compound, space group, case, theory, remark, result
"Sb-substituted 2H-MoS₂ (P63/mmc, 2.08% of S replaced, N_Sb = 7.7×10²⁰ cm⁻³)", -, "bulk layered crystal, periodic array of neutral dopants, at the undoped r2SCAN+rVV10 lattice, no spin-orbit coupling", TASK on r2SCAN+rVV10 geometries, not checked against measurements, valence band maximum minus Fermi energy for the pristine crystal with an equal number of holes in the rigid-band picture 0.400 eV; D(EF) for rigid bands of the pure host at matched hole density 3.2e+21 per eV per cm³
the aqueous cleavage of the Si-N bond of Si(OH)2F-NHSiH3 (a cluster model of silicon nitride) by H3PO4 with H3O⁺, -, "3 further explicit waters, etchant at 1 mol/L, its parts already together, associative path", B3LYP-D4/C-PCM, this method missed its lab check; ωB97M-V's Si-N barriers are far below those from measured etch rates, increase in Gibbs energy at 25 °C across the pair of points setting the barrier in ωB97M-V 23.7 kJ/mol
Na-doped KTaO₃ perovskite (1 Na replacing K per 8 f.u.), -, "stress-free, space group Pm-3m, pseudocubic axes a ≤ b ≤ c", LDA, not checked against measurements, unit-cell dimension a 3.953 Å; length of lattice vector b 3.953 Å; unit-cell dimension c 3.953 Å; V per formula unit 61.76 Å^3; average cation–anion–cation bond angle between linked octahedra 179.7 °
"S-substituted amorphous InGaZnO₄ (7.7 O/nm² replaced, initially bare surface)", -, 1.16 nm² cell, r2SCAN+rVV10, "a rebuilt layer, which a real surface needn't reach; one patch of a glass that a learned potential made; the slab may be too thin", "valence band edge of the top half of the slab, referenced to the vacuum level -7.02 eV; LUMO level of the upper half of the slab relative to vacuum -4.83 eV"
amorphous indium gallium zinc oxide with an atomic ratio of In:Ga:Zn = 1:4:1, -, "O atom (bonded to 3 Ga; 3.19 Å from the defect) at an O vacancy holding two H (charge 0; as two H on metals; the missing O was bonded to 3 Ga and 1 Zn; nearest metals Ga at 1.7 Å, Ga at 2.0 Å, Ga at 2.4 Å, Zn at 2.7 Å and Ga at 3.5 Å)", LAK on r2SCAN geometries, such values missed their lab check; a learned potential made the glass, C_Q(¹⁷O) 5.56 MHz
an O vacancy near the interface of SiO2 on the polar faces of 4H-SiC, -, "3.1 Å into the amorphous SiO2 from interface 1, the Si face, (0001), of 4H-SiC against SiO2, total charge 0, reaction: Si-Si + HF → Si-F + H-Si", r2SCAN+rVV10 + transition-state theory with a kT/h prefactor, one path at one site in one model; not checked against measurements, "log10 of the ZPE-corrected forward rate constant in s⁻¹ at 125 °C 6.8; log10 of the ZPE-corrected forward rate constant in s⁻¹ at 400 °C 9.5; log10 kr (s⁻¹, ZPE-corrected, T = 125 °C) -17.0; log10 kr (s⁻¹, ZPE-corrected, T = 400 °C) -4.6"
polar orthorhombic (Pca21) HfO₂ with Ag on 6.25% of the cation sites and compensating vacancies on 4.69% of the O sites, -, "stress-free, one quasi-random Hf30Ag2O61 cell", r²SCAN, not checked against measurements, tr(ε∞)/3 4.69
Ga vacancy point defect near the junction of InP(001) and In₀.₅Ga₀.₅As lattice-coherent with it in the plane, -, "5.2 Å into the In0.5Ga0.5As from interface 1, at a site bonded to 4 As", TASK, one site in one model; the defect moves or rebonds away from this site; not converged with the cell's size; the same calculation in HSE06 missed its lab check, "Et − Ev (+1/-3), In₀.₅Ga₀.₅As 0.43 eV"
Ge impurity at the Σ5 (310)[001] symmetric tilt grain boundary in face-centered cubic Rh, -, "substituting for Rh 2.3 Å from the boundary plane, one solute atom per 0.91 nm²", r²SCAN, this method missed its lab check, "ΔE_seg (bulk Rh substitutional reference, negative = exothermic segregation) -0.15 eV"
diffusion of the O vacancy along the Σ3 (112)[1-10] symmetric tilt grain boundary in rock-salt MgO, -, charge 0, HSE, the same calculation in r2SCAN missed its lab check; not relaxed in its magnetic state, segregation energy relative to the same defect in bulk MgO (negative = favourable) -0.77 eV
bare (110)-oriented RuAl surface, -, "ordered monolayer of the thiol C11H24OS (R-SH → RS* + ½ H2, R = 11-hydroxyundecyl)", BEEF-vdW on rev-vdW-DF2 geometries, "not checked against measurements; r2SCAN+rVV10's magnetism here may be an artefact; a small difference, which magnifies errors", reaction energy per additional molecule as coverage goes from 3.19 to 3.99 nm⁻² (negative if favourable) -3.4 eV; reaction energy per additional molecule as coverage goes from 3.99 to 5.32 nm⁻² (negative if favourable) -2.1 eV
clean Ru(0001) surface, -, "Ru atom (bonded to 5 C, and to 4 Ru of the surface) of intact adsorbed (benzene)(1,3-cyclohexadiene)ruthenium, coverage 0.99 per nm²", RPBE ΔSCF on r2SCAN+rVV10 geometries, "its lab check passed, but had no case like this; partly dissociated, with a bond stretched by over 18%; less sure for a transition metal in a compound", Ru 3d5/2 core-level binding energy relative to EF (calibrated against one experimental peak) 279.78 eV; XPS chemical shift of Ru 3d5/2 from the substrate component -0.21 eV
β-Si₃N₄(10-10) surface with 4.5 NH₂ groups and 4.5 NH groups per nm², -, "etch step (*N)SiF3 + H2O(g) → *NH + SiF3(OH)(g) (H2O breaking the last Si-N back bond; once the site has reacted with 2 HF; the site also has a dative bond to *NH2), 1.32 nm² cell", r2SCAN+rVV10, charges from the smooth valence density, atoms-in-molecules charge on the reacting silicon atom in the transition structure 3.25 e; atoms-in-molecules charge on the reacting oxygen atom in the transition structure -1.43 e; atoms-in-molecules charge on the reacting hydrogen atom in the transition structure 0.63 e
"indium zinc oxide (amorphous, 2 In per 1 Zn)", -, "O atom (bonded to 3 In and 1 Zn; 2.69 Å from the defect) at interstitial H (charge +1; as a hydroxyl; nearest metals In at 2.6 Å, In at 2.6 Å, In at 2.7 Å, Zn at 2.8 Å and Zn at 2.9 Å)", HSE06 on r2SCAN geometries, such values missed their lab check; a learned potential made the glass, C_Q(¹⁷O) 2.86 MHz
α-quartz silicon(IV) oxide, P3₂21, "(C_O + C_O) complex, in its lowest form at each charge", DD-r2SCAN, depends on the cell's size; not checked against measurements, "V_rel (q = 0) -13.5 Å^3; dE_f/dε for biaxial strain in the (001) plane, tension positive, q = 0 79 meV/%; rate of change of the formation energy with uniaxial-stress tensile strain along [100], q = 0, lowest value over orientations -35 meV/%; maximum ∂E_form/∂ε over orientations, uniaxial tension along [100] with lateral relaxation, charge state 0 92 meV/%"
"Si(100)-(2×1), with one OH and one H on each dimer, and every OH on the same side of the row", -, "one impact of a neutral 25 eV Ar atom, incident along the normal, aimed at a point 0.1 Å from the highest Si atom, on a line that passes 0.97 Å from H 2.0 Å above the top and 0.73 Å from O 1.5 Å above the top, slab at 0 K, depths below the host's highest atom, negative above it", r2SCAN molecular dynamics, "the total energy wasn't well conserved; one trajectory, not a mean", instantaneous projectile kinetic energy (t = 39.3 fs) 6.36 eV; instantaneous projectile kinetic energy (t = 53 fs) 2.25 eV; instantaneous projectile kinetic energy (t = 128.1 fs) 0.40 eV; instantaneous projectile kinetic energy (t = 209.5 fs) 0.52 eV; instantaneous projectile kinetic energy (t = 247.2 fs) 0.62 eV; instantaneous projectile kinetic energy (t = 313.6 fs) 0.74 eV
the product complex of the gas-phase abstraction Ta(CH3)3Cl2 + CF3 → Ta(CH2)(CH3)2Cl2 + CHF3, -, doublet, r2SCAN-D4//ωB97X-D3(BJ), not checked against measurements, "H(298 K) − ΣH(free reactants, 298 K) -42.6 kJ/mol"
BiSbTe₃, P2/m, "Cᵢ, an ordered alloy, with the pure elements as reservoirs", r2SCAN+rVV10 with HSE06 band edges, an unsure finite-size correction; a lower state may be missing; not checked against measurements, formation energy (EF = Eg/2) 3.75 eV; favoured charge state with the Fermi energy at the middle of the band gap -2 e
"asymmetric coincidence boundary in fcc Ir (Σ27, 35.4°, (1 -4 1)∥(-11 -4 5)) with an O interstitial", -, "site ranked 16 of 123 from the most stable by a learned potential, 1.06 solute atoms per nm²", RPBE, not checked against measurements; the solute changed the boundary's structure, E_seg relative to the most stable site in bulk Ir (negative if bound) -1.40 eV
HfZrO4, Pc, "Mg on Hf's site next to Si on Hf's site, polar orthorhombic phase, Hf and Zr in alternate (001) planes, charge -1, spin 1/2, about C1 symmetry, nucleus: Hf with 7 O at 2.08 to 2.22 Å, 3.51 Å from the atom with the most spin", DD-PBE0 on HSE06 geometries, this charge is never the stable one, integrated spin magnetization in the atom's Voronoi volume -0.001 electrons
4H-carborundum, -, "(Cl_C + As_Si) complex, 4H polytype, charge -1, spin 1/2, on the hexagonal site of C and the hexagonal site of Si, about C1 symmetry, nucleus: C with 4 Si at 1.84 to 1.89 Å, 1.84 Å from the atom with the most spin", r2SCAN on HSE06 geometries, in a test radical the isotropic part was over 25% off the all-electron value, isotropic ¹³C hyperfine coupling constant 31.5 MHz; anisotropic ¹³C HFC A_aniso (A∥ = A_iso + 2A_aniso) 2.50 MHz
bixbyite diindium trioxide, Ia-3, "(Oᵢ + Si_In) complex, charge +1, C1 symmetry, local vibrational mode: the 3rd highest of 5 found about its light atoms, mainly a stretch of O-Si", r²SCAN, -, mode kinetic energy fraction on O at 1.72 Å from the defect's Si 0.37; mode kinetic energy fraction on the defect Si 0.35; mode kinetic energy fraction on the defect O 0.06; mode kinetic energy fraction on O at 1.76 Å from the defect's Si 0.05; normalised kinetic energy distribution (KED) weight in the mode for a neighbouring O atom 1.47 Å away from the defect's O 0.04; mode kinetic energy fraction on O at 1.70 Å from the defect's Si 0.04
bare Ti(0001), -, "surface Ti atom (bonded to H and 9 Ti, and to O of the adsorbate; 0.1 Å above the adsorbate-free surface's top heavy atom; one of 2 alike) beside reacted iPrOH (split into C3H7O (on Ti) and H (on Ti)), coverage 0.84 per nm²", RPBE ΔSCF on r2SCAN+rVV10 geometries, "its lab check passed, but had no case like this; other products may be lower", Ti 2p3/2 core-level binding energy relative to EF (calibrated against one experimental peak) 453.92 eV; XPS chemical shift of Ti 2p3/2 from the substrate component 0.19 eV
"P42/nmc tetragonal Hf₀.₇₅Zr₀.₂₅O₂, La on 12.5% of cation sites, compensating O vacancies on 3.12% of O sites", -, "stress-free, one quasi-random Hf21Zr7La4O62 cell", HSE06 on r2SCAN+rVV10 geometries, "the same calculation in r2SCAN+rVV10 missed its lab check; the tetragonal cell is distorted, and is tetragonal only on average; nearer to cubic than to tetragonal", "energy difference from the polar Pca2_1 phase, E − E(Pca2_1) -20.6 meV per formula unit"
o-hafnium(IV) oxide, Pca2₁, "Y_Hf, charge 0, spin 1/2, about C1 symmetry, nucleus: Hf with 7 O at 2.02 to 2.22 Å, 2.2 Å from the atom with the most spin", PBEsol on HSE06 geometries, "a lower, rearranged state exists; the defect's images may have set the spin's place; the electron may be partly the host's own", integrated spin magnetization in the atom's Voronoi volume -0.011 electrons
"aniline adsorbed on hydroxylated monoclinic ZrO2(-111), with 2.3 terminal OH, 2.3 bridging OH and 2.3 H2O per nm²", -, "coverage 0.75 per nm², intact", r2SCAN+rVV10, not checked against measurements, adsorption energy E_ads (negative = exothermic) -1.34 eV
OsAl, Pm-3m, "Si diffusion by exchange with a vacancy, on Al's site, paired with a vacancy of Al", RPBE on r2SCAN geometries, the same calculation in r2SCAN missed its lab check; an upper bound, Ea for diffusion at constant cv 3.44 eV
bare InP(110), -, "Hf atom (bonded to 4 N, and to P of the surface) of intact adsorbed Hf(NMe2)4, coverage 0.68 per nm²", r2SCAN+rVV10, -, "d_min(Hf–N) 2.01 Å; length of the longest hafnium–nitrogen bond 2.19 Å; length of the Hf-P bond to the substrate 2.84 Å; height along the surface normal, measured from the adsorbate-free slab's topmost heavy atom 2.4 Å"
O at a subsurface interstitial site of Si-terminated MnP-structured RhSi(011), -, "axes b < a < c, the most weakly bound atom of an adsorbed layer of 10.1 O atoms/nm² (8 per cell), with the others left on the surface, most stable site up to 2.15 Å deep", BEEF-vdW on rescaled rev-vdW-DF2 geometries, "the same calculation in rev-vdW-DF2 missed its lab check on pure metals; the layer reconstructs the surface, and other reconstructions may be lower; a whole plane shifted sideways, so it may depend on the slab's size; metastable, as a structure with a displaced host atom lies lower; reference state: metastable, as a structure with a displaced host atom lies over 1 eV lower", relative energy vs. surface O 0.45 eV
polar orthorhombic (Pca21) ZrO2 with Sc on 12.5% of the cation sites and compensating vacancies on 3.12% of the O sites, -, "(001) film at -2% biaxial strain, one quasi-random Zr28Sc4O62 cell, lowest unconstrained path found for polarization reversal in 32 formula units", HSE06 on r2SCAN+rVV10 geometries, the polar phase is strongly distorted, calculated bandgap (at the transition state) 5.33 eV
H/Ge(111) at a coverage of one H on every top-layer Ge atom, -, "etch step (*Ge)GeF3 → *GeF + GeF2(g) (GeF2 leaving), 1.25 nm² cell", HSE06-D3(BJ)//r2SCAN+rVV10, "its k-points omit Γ, so the gap may be too wide", "bottom of the slab's unoccupied states relative to vacuum at the end of the step, with any evolved gas removed -3.36 eV"
Al2O3 on 4H-SiC(0001), -, "interstitial H (charge +1; 4.0 Å into the amorphous Al2O3 from the interface at the Si face (0001) of 4H-SiC; nearest its centre are H at 0.0 Å, O at 1.0 Å and O at 2.2 Å) in a stack", PBEsol on HSE06 geometries, atoms' shifts narrowly missed their lab check; one small model of the interface, change in initial-state Al 2p binding energy caused by the defect at one atom 3.1 Å from its centre 0.31 eV; change in initial-state O 1s binding energy caused by the defect at one atom 3.1 Å from its centre 0.52 eV; change in initial-state O 1s binding energy caused by the defect at one atom 3.2 Å from its centre 0.44 eV